Computed values

According to optB88-vdW//r2SCAN+rVV10, the reaction O-H* + Hf(MeCp)2Me(OMe) → O-Hf(MeCp)2(OMe)* + CH4 (Hf(MeCp)2Me(OMe) = methoxo(methyl)bis(methylcyclopentadienyl)hafnium) on amorphous SiO2 with 4.1 OH/nm² (1.45 nm² cell) (remark: not checked against measurements; one patch of a glass that a learned potential made; the gaseous product is hardly bound there; the reference surface relaxed to a lower form; the slab has a lower form) has a ΔE, separated reactants → adsorbed products of -3.01 eV. According to rev-vdW-DF2, SiHCl2* → SiHCl* + Cl* on Mo(110) (remark: not checked against measurements) has an energy change of the surface reaction, each species adsorbed on its own of -1.09 eV. At the optB88-vdW//rev-vdW-DF2 level, the reaction RuO2* → RuO* + O* on Ru(0001) precovered with 15.7 Si per nm² (1.02 nm² cell) (remark: this method puts whole depositions too far uphill; the layer is metastable) shows an energy change of the surface reaction, each species adsorbed on its own of -0.42 eV. At the r2SCAN+rVV10 level, the reaction [C2H5O]* + Hf(OtBu)4 → OtBu* + [C2H5O]Hf(OtBu)3 (Hf(OtBu)4 = tetrakis(tert-butoxo)hafnium) at a full inhibitor layer of ethanol (bound by EtOH + OH* → C2H5O* + H2O; 5.9 per nm²) on amorphous HfO2 with 6.7 OH/nm² (1.19 nm² cell) (remark: not checked against measurements; in the adsorbed product the ligand only bridges to the surface; one patch of a glass that a learned potential made) shows a ΔE, separated reactants → adsorbed products of 1.57 eV.